Calculated properties

Within scalar-relativistic r2SCAN, the Hf–Hg pair (neutral atoms, isolated) (lowest electronic state found, head-on collision, vs. center-of-mass energy) (remark: not checked against measurements) is found to have a classical turning point at 1000 eV of 0.772 Å and a classical turning point at 3000 eV of 0.585 Å. gaseous TiCl3(OCH2CF3) (name: trichloro(2,2,2-trifluoroethoxo)titanium) was studied in G0W0@ωB97X-D3(BJ)//ωB97X-D3(BJ) (remark: not checked against measurements), where its binding energy of occupied level 1, counted from the highest, with levels of like energy grouped equals 11.6 eV, its binding energy of occupied level 2, counted from the highest, with levels of like energy grouped equals 11.8 eV, its binding energy of occupied level 3, counted from the highest, with levels of like energy grouped equals 12.6 eV, its binding energy of occupied level 4, counted from the highest, with levels of like energy grouped equals 12.7 eV, its binding energy of occupied level 5, counted from the highest, with levels of like energy grouped equals 13.1 eV and its binding energy of occupied level 6, counted from the highest, with levels of like energy grouped equals 13.2 eV. the elementary step CHOH* → COH* + H* at the Hf/N-terminated (100) surface of HfN was studied in r2SCAN+rVV10//rev-vdW-DF2 (remark: the same calculation in rev-vdW-DF2 missed its lab check), where its intrinsic activation energy of the surface step, from the adsorbed reactant equals 1.23 eV. Within PBEsol on r2SCAN geometries, a substitutional Be impurity at the Rh site in orthorhombic RhSi (rhodium monosilicide) [Pnma] (rich limits from the elemental reference phases or the onset of spontaneous vacancy formation, neglecting secondary compound phases) (remark: not checked against measurements) is found to have a solution energy of Be under Rh-rich conditions, relative to bulk Be of 2.20 eV and a solution energy of Be under Si-rich conditions, relative to bulk Be of 0.43 eV. The band of the Hf-N stretch of N bonded to two C and Hf (3 modes per cell) at the reacting site after the step O-H* + Hf(NEtMe)4 → O-Hf(NEtMe)3* + HNEtMe on Si(100)-(2×1) surface made up of H–Si–Si–OH dimers with all OH groups on one side of the row (slab model with a cell area of 1.2 nm²) was studied in rev-vdW-DF2 (remark: the product may have lower forms), where its intensity-weighted ⟨ν̃_harm⟩ equals 541 1/cm. A top Ga atom (originally bonded to 5 F) carrying 2 dmae (the surface has 2 F fewer; dmae = 2-dimethylaminoethoxide) on GaF3(01-12) at its fivefold site (2.01 nm² cell) was studied in r2SCAN+rVV10 (remark: a state may be metastable), where its Ga Bader charge equals 2.13 e, its sum of the Bader charges of the ligands equals -0.81 e, its outward displacement of the Ga atom equals 0.17 Å, its shortest bond length between the Ga atom and the surface equals 1.83 Å and its number of bonds still linking the Ga atom to the surface equals 3. Within r2SCAN+rVV10, V_O near the a-SiO₂/1L-MoS₂ interface (d = 5.1 Å from interface 1 into a-SiO₂, local coordination 2 × Si) (remark: one site in one model; not converged with the cell's size; the same calculation in HSE06 missed its lab check) is found to have an effective correlation energy U (negative for negative-U behavior), charge state +1 of -1.18 eV. Within ωB97M-V//ωB97X-D3(BJ), the gas-phase protolysis Pt(MeCp)(CH3)3 + CH3CH2OH → Pt(CH3CH2O)(MeCp)(CH3)2 + CH4 (remark: this method missed its lab check on transition metals' reaction enthalpies) is found to have a heat of reaction ΔH at 298 K of 21.7 kJ mol⁻¹, a reaction free energy ΔG at 100 °C and 1 bar of 37.6 kJ mol⁻¹, a reaction free energy ΔG at 200 °C and 1 bar of 41.8 kJ mol⁻¹, a reaction free energy ΔG at 300 °C and 1 bar of 46.1 kJ mol⁻¹ and a reaction free energy ΔG at 400 °C and 1 bar of 50.3 kJ mol⁻¹.